First-principles data

Calculations on MnCo2In3 in Cmmm with DFT (PBEsol) yield a volume of 17.4 Å³/atom.

Calculations on trigonal VTiHfN3 in P3m1 (biaxial ε_∥ = +1.6%, (0001) plane) with r²SCAN+SOC yield a volume of 10.1 Å³/atom.